Simulation summary

Task: estimate the rSCAN result for Al2ScSn in P4/mmm, #123 (remark: doubtful).
Answer: mean Fermi velocity 6.337 10⁵ m/s

Task: estimate the HSE06 result for MgGa2Ge in P4/mmm, #123 (remark: doubtful).
Answer: mean Fermi velocity 9.134 10⁵ m/s

Task: estimate the vdW-DF result for V2MoFe in Fm-3m, #225 (remark: doubtful).
Answer: mean Fermi velocity 2.149 10⁵ m/s

Q: What does HSE06 give for TiCuZnIn in F-43m, #216?
A: The mean Fermi velocity is 4.174 10⁵ m/s, the shear modulus (Hill average) is 36.32 GPa, the Young's modulus (Hill average) is 98.14 GPa, the elastic constant C11 is 137.1 GPa, the elastic constant C12 is 96.22 GPa and the elastic constant C44 is 53.32 GPa.

Task: estimate the SOGGA result for La2PtSe in R-3m, #166 (remark: doubtful).
Answer: mean Fermi velocity 2.949 10⁵ m/s

Task: estimate the r²SCAN result for L12 TiPt3.
Answer: mean Fermi velocity 2.656 10⁵ m/s

Task: estimate the r²SCAN result for MoAu2Cu in P4mm, #99 (remark: doubtful).
Answer: mean Fermi velocity 4.039 10⁵ m/s

Task: estimate the GAM result for WMo in Fd-3m, #227 (remark: doubtful).
Answer: mean Fermi velocity 5.041 10⁵ m/s

Task: estimate the sX-LDA result for SrPb2Bi in P4/mmm, #123 (ε_biax = +1.6% in the (110) plane).
Answer: mean Fermi velocity 6.580 10⁵ m/s

Q: What does PBEsol give for Y2TeSe in R3m, #160 (-0.75% axial strain in the [11-20] direction) (remark: doubtful)?
A: The mean Fermi velocity is 3.042 10⁵ m/s.

Task: estimate the r²SCAN result for HfZrMo2 in Fm-3m, #225 (in the unit cell of HfTaMo2).
Answer: mean Fermi velocity 4.742 10⁵ m/s, Drude plasma energy (mean over directions) 8.720 eV and resistivity times mean free path, ρλ (mean over directions) 3.870 10⁻¹⁶ Ω m²

Task: estimate the PBEsol result for AgCu in P4/nmm, #129 (in the unit cell of RhCu) (remark: doubtful).
Answer: mean Fermi velocity 10.13 10⁵ m/s

Task: estimate the LDA result for MgCu2Sn in P4/mmm, #123 (remark: doubtful).
Answer: mean Fermi velocity 10.44 10⁵ m/s

Q: What does HSE06 give for Sr2CaAg in P4mm, #99 (remark: doubtful)?
A: The mean Fermi velocity is 2.953 10⁵ m/s.

Task: estimate the GAM result for Sr2RuGa in R3m (remark: doubtful).
Answer: mean Fermi velocity 3.088 10⁵ m/s

Q: What does SG4 give for Ir3In in Pm-3m, #221 (remark: doubtful)?
A: The mean Fermi velocity is 3.274 10⁵ m/s.

Q: What does r²SCAN give for iron monosilicide in Pm-3m, #221 (ε_biax = +2% in the (111) plane) (remark: doubtful)?
A: The mean Fermi velocity is 1.449 10⁵ m/s.

Q: What does LDA give for Sr2Y in I4/mmm (on the lattice of Sr2Ca)?
A: The mean Fermi velocity is 1.427 10⁵ m/s.

Task: estimate the HSE06 result for Ti2CS in R3m, #160 (in the unit cell of Hf2CS).
Answer: mean Fermi velocity 3.211 10⁵ m/s

Q: What does r²SCAN give for Mn2AlGe in I4mm, #107 (+2% axial strain in the [110] direction)?
A: The mean Fermi velocity is 2.034 10⁵ m/s, the energy relative to the unstrained cell is 4.195 meV/atom and the uniaxial stress, positive in tension is 5.101 GPa.

Task: estimate the AM05 result for TaCu2Al in P4/mmm, #123 (in the unit cell of TaRh2Al) (remark: doubtful).
Answer: mean Fermi velocity 5.845 10⁵ m/s

Task: estimate the WC result for MgCd2Sn in P4/mmm (remark: doubtful).
Answer: mean Fermi velocity 10.83 10⁵ m/s

Task: estimate the r²SCAN result for ScZrRuRh in F-43m, #216 (remark: doubtful).
Answer: mean Fermi velocity 4.099 10⁵ m/s

Task: estimate the r²SCAN result for PdV in Pm-3m, #221 (remark: doubtful).
Answer: mean Fermi velocity 3.483 10⁵ m/s and spin polarisation near the Fermi level 43.56 %

Task: estimate the HSE06 result for ScRhCu2 in P4/mmm, #123 (remark: doubtful).
Answer: mean Fermi velocity 5.812 10⁵ m/s

Q: What does M06-SX give for 1T-silicon ditelluride in P-3m1, #164?
A: The mean Fermi velocity is 7.062 10⁵ m/s.

Task: estimate the r²SCAN result for AuInAg2 in P4/mmm (remark: doubtful).
Answer: mean Fermi velocity 10.12 10⁵ m/s

Q: What does rSCAN give for TaMoW2 in Fm-3m?
A: The mean Fermi velocity is 8.032 10⁵ m/s.

Q: What does r²SCAN give for L10 NiFe in P4/mmm (+1.5% biaxial strain in the (110) plane) (remark: doubtful)?
A: The mean Fermi velocity is 5.028 10⁵ m/s.

Task: estimate the MS0 result for Zr3Te in P4/mmm, #123 (remark: doubtful).
Answer: mean Fermi velocity 3.094 10⁵ m/s

Task: estimate the optB86b-vdW result for ScNb2Al in P4/mmm, #123 (remark: doubtful).
Answer: mean Fermi velocity 2.625 10⁵ m/s

Task: estimate the r²SCAN result for ZrCdGa2 in P4/mmm (remark: doubtful).
Answer: mean Fermi velocity 8.031 10⁵ m/s